When F⁻-induced Si–H bond scission in the SiGe model cluster Si(GeH3)F2–H in water (3 further explicit waters, etchant at 1 mol/L, associative path) is calculated with ωB97M-V/C-PCM//B3LYP-D4 (remark: this method missed its lab check; the change with temperature is unreliable), the log10(k_Eyring/s⁻¹) per bond at 80 °C with 1 mol/L etchant is 0.7.
We ran HSE06 on r²SCAN geometries on InGaZnO4 in the R3m structure with 11.1% Ta occupancy of the In positions (dopant density 1.4×10²¹ cm⁻³) (crystal with Ga and Zn in separate layers, periodic array of neutral dopants, at the undoped r2SCAN lattice, no spin-orbit coupling) (remark: this method missed its lab check) and found that its Fermi level position with respect to the valence band edge (EF − Ev) is 4.582 eV and its upward shift of the absorption onset energy is 1.594 eV.
When an isolated pair of neutral Ag and In atoms (lowest electronic state found, relative to the separate atoms) is calculated with scalar-relativistic r²SCAN (remark: not checked against measurements), the interatomic potential at 0.8 Å is 639.5 eV, the interatomic potential at 0.9 Å is 402.5 eV, the interatomic potential at 1 Å is 259.9 eV, the interatomic potential at 1.1 Å is 170.0 eV, the interatomic potential at 1.2 Å is 111.6 eV and the interatomic potential at 1.3 Å is 72.59 eV.
When an O vacancy with added N near the interface of amorphous Al2O3 on amorphous InGaZn4O7 (0.7 Å into the amorphous Al2O3 from interface 1) is calculated with TASK (remark: one site in one model; the glass itself may hold the carrier; the same calculation in HSE06 missed its lab check), the (0/-1) charge transition level above the VBM of amorphous InGaZn4O7 is 1.32 eV.
When an inhibitor layer of benzotriazole (bound by benzotriazole + OH* → C6H4N3* + H2O) on methylated a-SiO2 (SiOCH model) with 2.8 Si-CH3 and 1.4 OH per nm² (1.45 nm² cell) is calculated with ωB97M-V//r²SCAN+rVV10 (remark: r2SCAN+rVV10 missed its lab check on layers' densities and losses; another form might fill its gaps; one patch of a glass that a learned potential made; the full layer is unfavourable at 200 °C and 100 Pa; the slab may have a lower form; this layer may not form), the maximum coverage before sites run out or added molecules gain over 0.5 eV less than the first is 0.7 molecules per nm².
When the electron-impact fragmentation of SiH2Br2 gas into the cation SiH2Br⁺ and the atomic anion Br⁻ is calculated with B2GP-PLYP-D3(BJ)//ωB97X-D3(BJ) (remark: not checked against measurements), the thermodynamic energy threshold E_thr at 0 K is 8.37 eV.
When Al substituting for one Si atom at a depth of 3.1 Å in Si-terminated C54 TiSi2(111) (axes a < b < c) is calculated with rev-vdW-DF2 (remark: this method missed its lab check on pure metals; the clean surface is partly reconstructed), the substitution energy of Al for Si relative to bulk Al and bulk Si is 0.22 eV and the E_segr from a like site at 4.4 Å depth to this site (negative if exothermic) is -0.09 eV.
We ran HSE06 ΔSCF on r²SCAN geometries on C on O's site next to Mg on Hf's site in HfZrO4 [Pc] (polar orthorhombic phase, Hf and Zr in alternate (001) planes, charge +2, on the O site with 2 Hf at 2.04 to 2.13 Å and 1 Zr at 2.17 Å, atom: C with 2 O at 1.30 to 1.33 Å, 1 Hf at 2.34 Å and 1 Mg at 2.34 Å, part of the defect) (remark: such values missed their lab check) and found that its C 1s core-level shift with respect to C_O in the -2 charge state is 8.85 eV.
When the reaction [C2H3O2]* + Ru(EtCp)(NC4H4) → EtCp* + [C2H3O2]Ru(NC4H4) (Ru(EtCp)(NC4H4) = (ethylcyclopentadienyl)(pyrrolyl)ruthenium) at a full inhibitor layer of acetic acid (bound by AcOH + NH2* → C2H3O2* + NH3; 4.3 per nm²), less one molecule per cell, on amorphous Si3N4 surface with 4.3 NH2 nm⁻² and 4.3 NH nm⁻² (1.16 nm² cell, gas at 10 Pa) is calculated with transition-state theory on HSE06-D3(BJ)//r²SCAN+rVV10 (remark: not checked against measurements; from a constrained structure, not a true saddle; its edge-sharing tetrahedra may be unusually reactive; one patch of a glass that a learned potential made; the slab has a lower form; with estimated vibrations), the log10 of the first-order rate constant for reaction of the adsorbed species, in s⁻¹, at 250 °C is -39.0.
When a pair of neutral Se and Zr atoms in vacuum (lowest electronic state found, head-on collision, by centre-of-mass energy) is calculated with scalar-relativistic MP2 (remark: not checked against measurements), the internuclear separation at closest approach for E = 1 eV is 1.768 Å, the internuclear separation at closest approach for E = 3 eV is 1.717 Å, the internuclear separation at closest approach for E = 10 eV is 1.595 Å, the internuclear separation at closest approach for E = 30 eV is 1.404 Å, the internuclear separation at closest approach for E = 300 eV is 0.864 Å and the internuclear separation at closest approach for E = 1000 eV is 0.622 Å.
We ran r²SCAN on r²SCAN+rVV10 geometries on a free-standing (111) film of 5 cation layers cut from rhombohedral (R3) HfO2 (indexed on a 5.1 × 5.1 × 5.1 Å cell, bare, faces named by its polarization as cut) (remark: not checked against measurements; the film left that phase as it relaxed, and what it became depends on the search) and found that its surface excess energy per unit area relative to the parent crystal, averaged over both sides is 1.013 J/m2, its total energy relative to the bulk m-phase (P21/c) is 482.3 meV per cation and its electron potential energy in vacuum outside the positive polar surface minus that outside the negative one is -2.27 eV.
We ran transition-state theory on ωB97M-V//r²SCAN+rVV10 on the reaction O-H* + Hf(NMe2)4 → O-Hf(NMe2)3* + HNMe2 (Hf(NMe2)4 = tetrakis(dimethylamido)hafnium) at a full inhibitor layer of butylphosphonic acid (bound by BuPO3H2 + OH* → PC4H10O3* + H2O; 4.5 per nm²), less one molecule per cell, on hydroxylated m-ZrO2(-111) with 4.5 bridging OH/nm² (1.33 nm² cell, gas at 10 Pa) (remark: not checked against measurements; a higher saddle may lie on the way; an unconfirmed saddle; the reference layer relaxed to a lower form; with estimated vibrations) and found that its log10 of the first-order rate constant for reaction of the adsorbed species, in s⁻¹, at 250 °C is -8.4.